Simulation summary

DFT-PBE predicts that K2HfSe3 (Cmcm) has a theoretical density of 4.11 g/cm³ and an E_coh of 4.01 eV atom⁻¹.
DFT (r2SCAN) gives Mg3MnS4 (Pm-3m) a largest local moment of 4.32 μ_B, a J_s of 0.00 T and an energy gain of the FM state over the most stable alternative spin configuration of -100 meV per magnetic atom.